First-principles data

compound, symmetry, system, functional, result
CuRh3(11-20) surface, P-6m2, 8.0 Å thick layer, DFT-r2SCAN, work function φ 4.46 eV
CuAgF6, P312, "neutral O_i defect, 24-atom cell, chemical potentials of the pure elements", SevenNet-0 (machine-learned potential), defect formation enthalpy ΔHf 1.52 eV